ScAgTe₂ (R3m); DFT (LDA) (remark: doubtful: it includes the strain energy of another functional's geometry); E_form -0.73 eV atom⁻¹
MgHg₂Se₂Te (Imm2); DFT-r2SCAN; E_form -0.56 eV atom⁻¹
YPdAu4 (R3m); DFT-PBEsol; E_form -0.54 eV atom⁻¹
K2Ca2PAs (P4mm); rMS-RPBEl; E_form -0.82 eV atom⁻¹
ZrIr5P (P4/mmm); vdW-DF3-opt2; E_form -0.60 eV atom⁻¹
Ga₃AlNAs₃ (Pmm2); DFT (LDA); E_form -0.35 eV atom⁻¹
CsRb₃Na₂P₂ (P3m1); DFT-r2SCAN; E_form -0.36 eV atom⁻¹
Au₂In₃Ag (R3m); TPSS (remark: doubtful: it includes the strain energy of another functional's geometry); E_form -0.11 eV atom⁻¹
ScNiAs (F4̄3m); DFT (LDA); E_form -1.10 eV atom⁻¹
IrCuAl₄ (I422); PET-OMat-S (machine-learned potential); E_form -0.41 eV atom⁻¹
SrMg₅P₄ (P3̄m1); DFT-HSE06; E_form -0.90 eV atom⁻¹
KLiTe (P4/nmm); rSCAN; E_form -1.24 eV atom⁻¹
VFeIrPt (Pmmm); DFT-r2SCAN (remark: doubtful); E_form -0.48 eV atom⁻¹
SrPbFeTaO6 (F-43m); DFT-PBEsol (remark: not the ground state); E_form -2.22 eV atom⁻¹
PInO₃ (Cmc2₁); DFT-PBEsol; E_form -1.79 eV atom⁻¹
Ba₂LaBiO₆ (Fm3̄m); vdW-DF2; E_form -2.68 eV atom⁻¹